B1WC predicts that MgZnHfTiN4 (P2/m) has a computed band gap of 1.83 eV. r2SCAN predicts that tetragonal MgCd4Te5 (I-4m2) (-2% biaxial strain in the (001) plane) (remark: without LO-TO splitting) has a highest zone-center phonon of 278 cm⁻¹. r2SCAN predicts that trigonal GaAl5N4P2 (P3m1) (at 4.5 GPa) has a lattice constant a of 3.305 Å, a lattice constant c of 16.37 Å, a density of 3.459 g/cm³, a mean distance to the nearest neighbour of 1.961 Å, a shortest distance from Ga to its first shell of neighbours of 1.961 Å and a longest distance from Ga to its first shell of neighbours of 2.188 Å. HSE06 gives In2GaAlAsSb3 (Cm) a volume of 30.2 Å³ per atom. HISS predicts that tetragonal ScRhAu2 (P4/mmm) has a volume of 16.4 Å³ per atom. HSE06 gives monoclinic Fr2Ag3I2Br3 (C2/m) (remark: without LO-TO splitting) a highest zone-center phonon of 140 cm⁻¹. r2SCAN predicts that hexagonal Ti3Sn has a formation energy of -0.33 eV per atom. LDA predicts that rhombohedral MgPb3SnS5 (R3m) (-1.2% uniaxial strain along [0001]) has an energy relative to the unstrained cell of 0.673 meV/atom and a uniaxial stress, positive in tension of -0.794 GPa.